Computed values

GdNi₄As₂ [P4₂/mnm], (100)-oriented surface, 7.2 Å thick film | BEEF-vdW | theoretical band gap 0.0 eV